First-principles data

Mo3B2 in P4/mbm, neutral Mo vacancy (12-fold site), 30-atom cell, Mo-rich; PBE; E_f: 1.4 eV
SnSSe in No. 156, atomically thin sheet, 5 layers; PBE+D3(BJ) (remark: doubtful); ionization potential (IP): 6.2 eV
Bi₂LaFeO₆ in No. 146; PBE (remark: doubtful); conduction-band effective mass: 4.41 m_0
SiGe in P2/m, C substituting for Ge (next to 1 Ge and 3 Si), 1 in 12; PET-OMat-S (machine-learned potential); substitution energy E_sub: 1.8 eV